DFT results

We ran r²SCAN+rVV10 on monoclinic P21/c HfO₂ co-doped with Al (12.5%) and Mo (6.25%) on the cation sublattice (stress-free, one quasi-random Hf26Al4Mo2O64 cell) (remark: not checked against measurements) and found that its K_VRH is 208 GPa and its Hill shear modulus, GH is 85 GPa.
When Hf₀.₅Zr₀.₅O₂:(La,H) in the polar Pca2₁ phase, 6.25% cation-site La and 3.12% anion-site H (stress-free, one quasi-random Hf15Zr15La2O62H2 cell) is calculated with HSE06 (remark: not checked against measurements), the K_VRH is 200 GPa and the Hill shear modulus, GH is 104 GPa.
When monoclinic P21/c Hf₀.₅Zr₀.₅O₂ co-doped with Ca (6.25%) and Ta (12.5%) on the cation sublattice (stress-free, one quasi-random Hf13Zr13Ta4Ca2O64 cell) is calculated with r²SCAN+rVV10 (remark: not checked against measurements), the K_VRH is 176 GPa and the Hill shear modulus, GH is 96 GPa.
We ran LDA on ZrO₂ (polar orthorhombic, No. 29) doped with Mg and Nb on 6.25% and 12.5% of the cation sites respectively (stress-free, one quasi-random Zr26Nb4Mg2O64 cell) (remark: not checked against measurements) and found that its K_VRH is 209 GPa and its Hill shear modulus, GH is 103 GPa.